First-principles data

## trigonal ordered In<sub>0.5</sub>Ga<sub>0.5</sub>N in P3m1, No. 156, (11-20) slab, film 10.1 angstroms in thickness
HSE06@PBE results
electron affinity: 4.43 eV